crystal  space group  method  result
dysprosium palladium germanide (DyPd2Ge)  Pnma, no. 62  DFT-r2SCAN  Bader partial charge averaged over Dy sites 1.67 e; Bader partial charge averaged over Pd sites -0.76 e; Bader partial charge averaged over Ge sites -0.16 e
TiNiRhAu  Pmmm  DFT-r2SCAN  Bader partial charge averaged over Ti sites 1.56 e; Bader partial charge averaged over Ni sites -0.09 e; Bader partial charge averaged over Rh sites -0.62 e; Bader partial charge averaged over Au sites -0.85 e
cesium magnesium bromide (Cs6MgBr8)  Fm-3m, no. 225  r²SCAN+rVV10  Bader partial charge averaged over Cs sites 0.84 e; Bader partial charge averaged over Mg sites 1.72 e; Bader partial charge averaged over Br sites -0.85 e
intermetallic YRhIn  Pnma, no. 62  DFT-r2SCAN  Bader partial charge averaged over Y sites 1.66 e; Bader partial charge averaged over Rh sites -1.58 e; Bader partial charge averaged over In sites -0.08 e
intermetallic Mn2GaAl  Pmmm, no. 47  DFT-r2SCAN  Bader partial charge averaged over Mn sites -0.06 e; Bader partial charge averaged over Ga sites -0.52 e; Bader partial charge averaged over Al sites 0.64 e
intermetallic Cu4In  Imma, no. 74  DFT-r2SCAN  Bader partial charge averaged over Cu sites -0.10 e; Bader partial charge averaged over In sites 0.39 e
thallium silver lanthanum chloride (TlAgLaCl5)  C2/c, no. 15  r²SCAN+rVV10  Bader partial charge averaged over Tl sites 0.77 e; Bader partial charge averaged over Ag sites 0.60 e; Bader partial charge averaged over La sites 2.12 e; Bader partial charge averaged over Cl sites -0.70 e
CuPd2Te4  C2/m  DFT-r2SCAN  Bader partial charge averaged over Cu sites 0.28 e; Bader partial charge averaged over Pd sites -0.15 e; Bader partial charge averaged over Te sites 0.00 e
calcium cobalt ruthenium silicide (Ca2CoRu3Si4)  P-4m2, no. 115  DFT-r2SCAN  Bader partial charge averaged over Ca sites 1.42 e; Bader partial charge averaged over Co sites -0.41 e; Bader partial charge averaged over Ru sites -1.14 e; Bader partial charge averaged over Si sites 0.25 e
barium gallium nitride (BaGaN)  Pmma, no. 51  r²SCAN+rVV10  Bader partial charge averaged over Ba sites 1.33 e; Bader partial charge averaged over Ga sites 0.34 e; Bader partial charge averaged over N sites -1.68 e
lanthanum zinc palladium oxide (La2ZnPdO6)  P21/c, no. 14  DFT-r2SCAN  Bader partial charge averaged over La sites 2.17 e; Bader partial charge averaged over Zn sites 1.40 e; Bader partial charge averaged over Pd sites 1.42 e; Bader partial charge averaged over O sites -1.19 e
intermetallic CaY2Ag3In3  Amm2, no. 38  DFT-r2SCAN  Bader partial charge averaged over Ca sites 1.37 e; Bader partial charge averaged over Y sites 1.64 e; Bader partial charge averaged over Ag sites -1.13 e; Bader partial charge averaged over In sites -0.42 e
intermetallic La3Co2Cu  P21/c, no. 14  DFT-r2SCAN  Bader partial charge averaged over La sites 1.02 e; Bader partial charge averaged over Co sites -1.09 e; Bader partial charge averaged over Cu sites -0.86 e
intermetallic Sr2Pd2Pt  C2/c, no. 15  DFT-r2SCAN  Bader partial charge averaged over Sr sites 1.34 e; Bader partial charge averaged over Pd sites -0.77 e; Bader partial charge averaged over Pt sites -1.15 e
intermetallic BaYPt10  Pmmm, no. 47  DFT-r2SCAN  Bader partial charge averaged over Ba sites 1.36 e; Bader partial charge averaged over Y sites 1.99 e; Bader partial charge averaged over Pt sites -0.33 e
CuInHfSeS2  Cmcm  DFT-r2SCAN  Bader partial charge averaged over Cu sites 0.39 e; Bader partial charge averaged over In sites 0.74 e; Bader partial charge averaged over Hf sites 2.16 e; Bader partial charge averaged over Se sites -1.01 e; Bader partial charge averaged over S sites -1.14 e
intermetallic Sr2RhIrSn4  Amm2, no. 38  DFT-r2SCAN  Bader partial charge averaged over Sr sites 1.37 e; Bader partial charge averaged over Rh sites -1.12 e; Bader partial charge averaged over Ir sites -1.49 e; Bader partial charge averaged over Sn sites -0.03 e
Zr3Pt3ZnIn2  Amm2  DFT-r2SCAN  Bader partial charge averaged over Zr sites 1.73 e; Bader partial charge averaged over Pt sites -1.84 e; Bader partial charge averaged over Zn sites 0.07 e; Bader partial charge averaged over In sites 0.14 e
lanthanum iridium phosphide (LaIr2P2)  I4/mmm, no. 139  DFT-r2SCAN  Bader partial charge averaged over La sites 1.67 e; Bader partial charge averaged over Ir sites -0.60 e; Bader partial charge averaged over P sites -0.23 e
Ba2CuTeO6  I4/mmm, no. 139  DFT-r2SCAN  Bader partial charge averaged over Ba sites 1.60 e; Bader partial charge averaged over Cu sites 1.27 e; Bader partial charge averaged over Te sites 3.35 e; Bader partial charge averaged over O sites -1.30 e
Ni(VO)2(PO4)2  P21/c, no. 14  r²SCAN+U  Bader partial charge averaged over Ni sites 1.42 e; Bader partial charge averaged over V sites 2.24 e; Bader partial charge averaged over P sites 3.90 e; Bader partial charge averaged over O sites -1.37 e
sodium manganese chromium fluoride (NaMnCrF6)  P321, no. 150  r²SCAN+U  Bader partial charge averaged over Na sites 0.91 e; Bader partial charge averaged over Mn sites 1.67 e; Bader partial charge averaged over Cr sites 2.05 e; Bader partial charge averaged over F sites -0.77 e
YScRh2  P4/mmm  DFT-r2SCAN  Bader partial charge averaged over Y sites 1.59 e; Bader partial charge averaged over Sc sites 1.59 e; Bader partial charge averaged over Rh sites -1.59 e
V2Rh3Ir3  Amm2  DFT-r2SCAN  Bader partial charge averaged over V sites 1.34 e; Bader partial charge averaged over Rh sites -0.32 e; Bader partial charge averaged over Ir sites -0.57 e